SrIrO3/t-PbZr0.5Ti0.5O3 (P4mm)/SrIrO3 (001) junction with SrO-terminated electrodes at zero bias (short circuit), 17 cation planes thick, ending in (Zr,Ti)O2, ordered alloy, cubic perovskite SrIrO3 strained to fit the film, abrupt single-domain model, at the interface that the polarization points away from
functional: r2SCAN+rVV10
remark: not checked against measurements
distance between the film's outermost cation plane and the first electrode plane: 2.12 Å
intralayer buckling of the electrode's 1st layer: 0.31 Å
electrode Bader charge (half nearest the interface): 2.30 e/nm²
average Bader charge of the film's outermost O atoms: -1.33 e
maximum height of the film's O atoms above its outermost cation plane: 0.31 Å

polar o-phase (Pca21) HfO2(001) with IrAl(110) top and bottom contacts shorted together, 8 cation planes thick, CsCl-type IrAl strained to fit the film, abrupt single-domain model, polarization counted from cubic fluorite, at the interface that the polarization points toward
functional: r2SCAN+rVV10
remark: not checked against measurements
distance between the film's outermost cation plane and the first electrode plane: 2.55 Å
intralayer buckling of the electrode's 1st layer: 0.51 Å
electrode Bader charge (half nearest the interface): -0.88 e/nm²
average Bader charge of the film's outermost O atoms: -1.33 e
maximum height of the film's O atoms above its outermost cation plane: 0.65 Å

a shorted capacitor of polar (Pca21) Hf0.5Zr0.5O2 (001) between Ti-ended TiN(111) electrodes, 8 cation planes thick, ordered alloy, rock-salt TiN strained to fit the film, abrupt single-domain model, polarization counted from cubic fluorite, with 1/2 N added for each outermost cation at its top interface, polarized toward the top interface, at the interface that the polarization points toward
functional: r2SCAN+rVV10
remark: not checked against measurements; the film reconstructed here
distance between the film's outermost cation plane and the first electrode plane: 2.65 Å
intralayer buckling of the electrode's 1st layer: 0.26 Å
electrode Bader charge (half nearest the interface): 9.42 e/nm²
average Bader charge of the film's outermost N atoms: -1.82 e
average Bader charge of the film's outermost O atoms: -1.38 e
maximum height of the film's N atoms above its outermost cation plane: 1.30 Å

a shorted capacitor of tetragonal (P4mm) BaTiO3 (001) between Fe(001) electrodes, 17 cation planes thick, ending in TiO2, bcc Fe strained to fit the film, abrupt single-domain model, at the interface that the polarization points away from
functional: r2SCAN+rVV10
remark: not checked against measurements
distance between the film's outermost cation plane and the first electrode plane: 2.08 Å
intralayer buckling of the electrode's 1st layer: 0.00 Å
electrode Bader charge (half nearest the interface): 2.65 e/nm²
mean magnetic moment in the electrode's first plane: 2.97 μB
average Bader charge of the film's outermost O atoms: -1.26 e
maximum height of the film's O atoms above its outermost cation plane: 0.15 Å

short-circuited VN(001)/PbTiO3(001)/VN(001) heterostructure with PbTiO3 in the tetragonal P4mm phase, 17 cation planes thick, ending in PbO, rock-salt VN strained to fit the film, abrupt single-domain model, at the interface that the polarization points away from
functional: r2SCAN+rVV10
remark: not checked against measurements; the electrode is strained by up to 5.3%
distance between the film's outermost cation plane and the first electrode plane: 2.88 Å
intralayer buckling of the electrode's 1st layer: 0.77 Å
electrode Bader charge (half nearest the interface): 0.76 e/nm²
average Bader charge of the film's outermost O atoms: -1.12 e
maximum height of the film's O atoms above its outermost cation plane: 0.66 Å

a shorted capacitor of polar (Pca21) HfO2 (001) between Nb-ended NbN(111) electrodes, 8 cation planes thick, rock-salt NbN strained to fit the film, abrupt single-domain model, polarization counted from cubic fluorite, at the interface that the polarization points away from
functional: r2SCAN+rVV10
remark: not checked against measurements
distance between the film's outermost cation plane and the first electrode plane: 2.85 Å
intralayer buckling of the electrode's 1st layer: 0.22 Å
electrode Bader charge (half nearest the interface): 4.92 e/nm²
average Bader charge of the film's outermost O atoms: -1.34 e
maximum height of the film's O atoms above its outermost cation plane: 1.58 Å

short-circuited Mo(110)/Pca2_1-HfO2(001)/Mo(110) heterostructure, 4 cation planes thick, bcc Mo strained to fit the film, abrupt single-domain model, polarization counted from cubic fluorite, at the interface that the polarization points away from
functional: r2SCAN+rVV10
remark: not checked against measurements
distance between the film's outermost cation plane and the first electrode plane: 2.80 Å
intralayer buckling of the electrode's 1st layer: 0.27 Å
electrode Bader charge (half nearest the interface): 3.22 e/nm²
average Bader charge of the film's outermost O atoms: -1.24 e
maximum height of the film's O atoms above its outermost cation plane: 1.50 Å

a shorted capacitor of tetragonal (P4mm) PbTiO3 (001) between RuO2-ended SrRuO3(001) electrodes, 21 cation planes thick, ending in PbO, cubic perovskite SrRuO3 strained to fit the film, abrupt single-domain model, at the interface that the polarization points toward
functional: r2SCAN+rVV10
remark: not checked against measurements
distance between the film's outermost cation plane and the first electrode plane: 1.69 Å
intralayer buckling of the electrode's 1st layer: 0.13 Å
electrode Bader charge (half nearest the interface): -3.03 e/nm²
average Bader charge of the film's outermost O atoms: -1.16 e
maximum height of the film's O atoms above its outermost cation plane: -0.34 Å

short-circuited NiSi2(111)/AlN(0001)/NiSi2(111) capacitor with a wurtzite film and Si-terminated electrodes, 8 cation planes thick, fluorite-type NiSi2 strained to fit the film, abrupt single-domain model, at the interface that the polarization points away from
functional: r2SCAN+rVV10
remark: not checked against measurements; the electrode is strained by up to 5.8%; an electrode reconstructed
distance between the film's outermost cation plane and the first electrode plane: 2.39 Å
intralayer buckling of the electrode's 1st layer: 0.02 Å
electrode Bader charge (half nearest the interface): 6.08 e/nm²
average Bader charge of the film's outermost N atoms: -2.31 e
maximum height of the film's N atoms above its outermost cation plane: 0.65 Å

a shorted capacitor of polar (Pca21) Hf0.5Zr0.5O2 (001) between Zr-ended ZrB2(0001) electrodes, 8 cation planes thick, ordered alloy, AlB2-type ZrB2 strained to fit the film, abrupt single-domain model, polarization counted from cubic fluorite, at the interface that the polarization points away from
functional: r2SCAN+rVV10
remark: not checked against measurements; the film became distorted at an interface
distance between the film's outermost cation plane and the first electrode plane: 2.96 Å
intralayer buckling of the electrode's 1st layer: 0.17 Å
electrode Bader charge (half nearest the interface): 6.01 e/nm²
average Bader charge of the film's outermost O atoms: -1.41 e
maximum height of the film's O atoms above its outermost cation plane: 1.60 Å

shorted ferroelectric capacitor with P4mm PbTiO3(001) meeting the terminal Rh plane of RhAl(001) at both interfaces, 17 cation planes thick, ending in TiO2, CsCl-type RhAl strained to fit the film, abrupt single-domain model, at the interface that the polarization points away from
functional: r2SCAN+rVV10
remark: not checked against measurements; the electrode is strained by up to 7.8%
distance between the film's outermost cation plane and the first electrode plane: 2.33 Å
intralayer buckling of the electrode's 1st layer: 0.00 Å
electrode Bader charge (half nearest the interface): 2.12 e/nm²
average Bader charge of the film's outermost O atoms: -1.15 e
maximum height of the film's O atoms above its outermost cation plane: 0.27 Å

wurtzite-phase AlN(0001) layer between two chromium (110) contacts held at the same potential, 8 cation planes thick, bcc Cr strained to fit the film, abrupt single-domain model, at the interface that the polarization points toward
functional: r2SCAN+rVV10
remark: not checked against measurements
distance between the film's outermost cation plane and the first electrode plane: 2.48 Å
intralayer buckling of the electrode's 1st layer: 0.29 Å
electrode Bader charge (half nearest the interface): -4.01 e/nm²
average Bader charge of the film's outermost N atoms: -2.39 e
maximum height of the film's N atoms above its outermost cation plane: -0.63 Å

short-circuited TiN(001)/KNbO3(001)/TiN(001) heterostructure with KNbO3 in the tetragonal P4mm phase, 17 cation planes thick, ending in KO, rock-salt TiN strained to fit the film, abrupt single-domain model, polarity named as it started, at the interface that the polarization points toward
functional: r2SCAN+rVV10
remark: not checked against measurements; the electrode is strained by up to 6.0%; the film lost most of its polarization as it relaxed
distance between the film's outermost cation plane and the first electrode plane: 2.67 Å
intralayer buckling of the electrode's 1st layer: 0.88 Å
electrode Bader charge (half nearest the interface): 3.03 e/nm²
average Bader charge of the film's outermost O atoms: -1.21 e
maximum height of the film's O atoms above its outermost cation plane: 0.38 Å

SrRuO3/t-PbZr0.5Ti0.5O3 (P4mm)/SrRuO3 (001) junction with SrO-terminated electrodes at zero bias (short circuit), 17 cation planes thick, ending in (Zr,Ti)O2, ordered alloy, cubic perovskite SrRuO3 strained to fit the film, abrupt single-domain model, at the interface that the polarization points toward
functional: r2SCAN+rVV10
remark: not checked against measurements
distance between the film's outermost cation plane and the first electrode plane: 2.07 Å
intralayer buckling of the electrode's 1st layer: 0.43 Å
electrode Bader charge (half nearest the interface): -0.83 e/nm²
average Bader charge of the film's outermost O atoms: -1.32 e
maximum height of the film's O atoms above its outermost cation plane: -0.25 Å

a shorted capacitor of tetragonal (P4mm) PbZr0.5Ti0.5O3 (001) between Al(001) electrodes, 17 cation planes thick, ending in (Zr,Ti)O2, ordered alloy, fcc Al strained to fit the film, abrupt single-domain model, at the interface that the polarization points toward
functional: r2SCAN+rVV10
remark: not checked against measurements
distance between the film's outermost cation plane and the first electrode plane: 2.44 Å
intralayer buckling of the electrode's 1st layer: 0.00 Å
electrode Bader charge (half nearest the interface): -1.06 e/nm²
average Bader charge of the film's outermost O atoms: -1.29 e
maximum height of the film's O atoms above its outermost cation plane: -0.46 Å

SrVO3/t-PbZr0.5Ti0.5O3 (P4mm)/SrVO3 (001) junction with VO2-terminated electrodes at zero bias (short circuit), 17 cation planes thick, ending in PbO, ordered alloy, cubic perovskite SrVO3 strained to fit the film, abrupt single-domain model, at the interface that the polarization points toward
functional: r2SCAN+rVV10
remark: not checked against measurements
distance between the film's outermost cation plane and the first electrode plane: 1.61 Å
intralayer buckling of the electrode's 1st layer: 0.11 Å
electrode Bader charge (half nearest the interface): -2.48 e/nm²
average Bader charge of the film's outermost O atoms: -1.26 e
maximum height of the film's O atoms above its outermost cation plane: -0.34 Å